Simulation summary

Formula & Space group & Case & Functional & Result \\
\hline
Sr$_2$Ir$_3$Ge & R-3m & - & optB88-vdW & enthalpy of formation -0.5 eV per atom \\
Au$_2$NiGa & P4/mmm & with the lattice vectors of Ir$_2$NiGa & HSE06 & DOS near E$_F$ (about ±0.2 eV) 0.257 states/eV per atom; largest local magnetic moment (spin contribution) 0.125 Bohr magnetons \\
BaMnWO$_6$ & P312 & +1% uniaxial strain parallel to [11-20] & HSEsol & net magnetization 0.3 μB per atom \\
ZrNi$_2$Hg$_3$ & P6/mmm & - & r²SCAN+rVV10 & enthalpy of formation 0.2 eV per atom \\
2Ha-tantalum diselenide & - & [1-100], [0001] shear strain component = +1.12% & rev-vdW-DF2 & softest optical mode frequency at q = 0 (negative if unstable) 15.21 cm⁻¹ \\
Cs$_2$SrF$_4$ & I4/mmm & (001) in-plane biaxial strain of +1% & r²SCAN & strain component in the direction normal to (001) -0.572 % \\
W$_2$SeS$_2$Te & Cm & - & rVV10 & hole effective mass m$_h$* harmonically averaged over directions 1.873 m₀; arithmetic mean of the Voigt and Reuss shear moduli 32.93 GPa; Hill-averaged Young's modulus 81.08 GPa; maximum phonon frequency at Γ (simulation cell) 391.3 cm⁻¹; ΔH$_{mix}$ relative to W$_2$S$_3$Te (Imm2) and W$_2$Se$_3$Te (Imm2) 4.918 meV per atom; polycrystalline Poisson's ratio ν (Hill average) 0.231 \\
Hf2N2O & I4/mmm & - & HSE06+BSE & lowest direct exciton binding energy 0.326 eV; lowest optically allowed excitonic transition energy 3.007 eV; refractive index n at 589 nm with electron-hole interaction 2.429 \\